Computed values

According to r2SCAN, LaCu2Ge2 [I4/mmm] has a theoretical density of 7.56 g/cm^3, an E_compound − E_competing phases of -60 meV per atom, an atomization energy per atom of 4.50 eV atom⁻¹ and an electronic DOS g(E_F) of 0.29 per eV per atom. At the r2SCAN level, TiVB4 [P6/mmm] shows a theoretical density of 4.84 g/cm^3, an E_compound − E_competing phases of 4 meV per atom, an atomization energy per atom of 6.61 eV atom⁻¹ and an electronic DOS g(E_F) of 0.31 per eV per atom. Experiment gives Ru2Si3 (Pbcn) a density of 6.96 g/cm³ (orthorhombic Ru2Ge3 type, X-ray density). According to r2SCAN, orthorhombic Ru2Si3 has a theoretical density of 6.93 g/cm^3, an E_compound − E_competing phases of -20 meV per atom and an atomization energy per atom of 5.94 eV atom⁻¹. At the r2SCAN+rVV10 level, InPbBi [Pnma] shows a theoretical density of 9.66 g/cm^3, an E_compound − E_competing phases of 59 meV per atom, an atomization energy per atom of 2.73 eV atom⁻¹ and an electronic DOS g(E_F) of 0.49 per eV per atom. When Cu2Te (hexagonal, P6/mmm) is measured, the density is 7.27 g/cm³. When Cu2Te (phase not stated) is measured, the cohesive energy is 3.18 eV per atom (heats of formation). At the r2SCAN+rVV10 level, Cu2Te [C2/m] shows a theoretical density of 7.51 g/cm^3, an E_compound − E_competing phases of 13 meV per atom, an atomization energy per atom of 3.62 eV atom⁻¹ and an electronic DOS g(E_F) of 0.23 per eV per atom. Measurements on Mo (bc cubic, Im-3m) find a density of 10.2 g/cm³ (293 K). Measurements on Mo (bcc, Im-3m) find a cohesive energy of 157.3 kcal/mol (enthalpy of atomization). At the r2SCAN level, Mo [Im-3m] (no spin) shows a theoretical density of 10.19 g/cm^3, an atomization energy per atom of 5.63 eV atom⁻¹ and an electronic DOS g(E_F) of 0.553 per eV per atom. Measurements on SrSi2 (cubic, P4332) find a density of 3.35 g/cm³. At the r2SCAN level, SrSi2 [P-3m1] shows a theoretical density of 3.40 g/cm^3, an E_compound − E_competing phases of 5 meV per atom, an atomization energy per atom of 4.13 eV atom⁻¹ and an electronic DOS g(E_F) of 0.17 per eV per atom. At the r2SCAN level, Sr5W3O14 [Aea2] shows a theoretical density of 6.39 g/cm^3, an E_compound − E_competing phases of 68 meV per atom and an atomization energy per atom of 6.18 eV atom⁻¹. At the r2SCAN+rVV10 level, Hg2TeSe [P-4m2] shows a theoretical density of 7.93 g/cm^3, an E_compound − E_competing phases of 24 meV per atom, an atomization energy per atom of 1.86 eV atom⁻¹ and an electronic DOS g(E_F) of 0.01 per eV per atom. At the r2SCAN+D4 level, AlS [R3m] shows a theoretical density of 2.24 g/cm^3 and an E_compound − E_competing phases of 40 meV per atom. At the PBEsol level, Sc3CrC3 [Cmcm] shows a theoretical density of 4.07 g/cm^3, an E_compound − E_competing phases of 52 meV per atom and an electronic DOS g(E_F) of 0.63 per eV per atom. According to r2SCAN, GdPt2Ga2 [P4/nmm] has a theoretical density of 12.36 g/cm^3, an E_compound − E_competing phases of -27 meV per atom, an atomization energy per atom of 5.23 eV atom⁻¹ and an electronic DOS g(E_F) of 0.54 per eV per atom. According to r2SCAN+rVV10, NaBa2O [Cmme] has a theoretical density of 2.93 g/cm^3, an E_compound − E_competing phases of -7 meV per atom, an atomization energy per atom of 3.53 eV atom⁻¹ and an electronic DOS g(E_F) of 0.49 per eV per atom. According to r2SCAN, ZnCo2O4 [Fd-3m] has a theoretical density of 6.27 g/cm^3, an E_compound − E_competing phases of -58 meV per atom and an atomization energy per atom of 4.68 eV atom⁻¹. When NiPtF6 (R-3) is measured, the density is 6.35 g/cm³ (LiSbF6 type, powder). At the r2SCAN level, NiPtF6 [R-3] shows a theoretical density of 6.42 g/cm^3, an E_compound − E_competing phases of -86 meV per atom and an atomization energy per atom of 3.78 eV atom⁻¹. According to r2SCAN, ScHfN [P3m1] has a theoretical density of 8.36 g/cm^3, an E_compound − E_competing phases of 109 meV per atom, an atomization energy per atom of 6.42 eV atom⁻¹ and an electronic DOS g(E_F) of 0.46 per eV per atom. According to r2SCAN, Fe8Al2Si [R-3m] has a theoretical density of 6.78 g/cm^3, an E_compound − E_competing phases of 14 meV per atom, an atomization energy per atom of 4.67 eV atom⁻¹ and an electronic DOS g(E_F) of 0.63 per eV per atom. According to r2SCAN, Sc2RhAl [Fm-3m] has a theoretical density of 5.07 g/cm^3, an E_compound − E_competing phases of 85 meV per atom, an atomization energy per atom of 4.98 eV atom⁻¹ and an electronic DOS g(E_F) of 0.51 per eV per atom. According to r2SCAN+rVV10, Mg2SeS [R-3m] has a theoretical density of 3.51 g/cm^3, an E_compound − E_competing phases of 13 meV per atom and an atomization energy per atom of 3.93 eV atom⁻¹. According to r2SCAN, Gd2O2Se [P-3m1] has a theoretical density of 7.83 g/cm^3, an E_compound − E_competing phases of -105 meV per atom and an atomization energy per atom of 6.59 eV atom⁻¹. According to r2SCAN+U, Na4CoO3 [Cc] has a theoretical density of 2.85 g/cm^3 and an E_compound − E_competing phases of 0 meV per atom. According to r2SCAN+D4, Y2GeBr2 [R-3m] has a theoretical density of 4.68 g/cm^3 and an E_compound − E_competing phases of -79 meV per atom. At the r2SCAN level, CeAu2Al2 [P4/nmm] shows a theoretical density of 9.57 g/cm^3, an E_compound − E_competing phases of -45 meV per atom, an atomization energy per atom of 4.39 eV atom⁻¹ and an electronic DOS g(E_F) of 0.55 per eV per atom. At the r2SCAN level, NiVTe2 [Pmna] shows a theoretical density of 6.57 g/cm^3, an E_compound − E_competing phases of 14 meV per atom, an atomization energy per atom of 3.88 eV atom⁻¹ and an electronic DOS g(E_F) of 0.18 per eV per atom.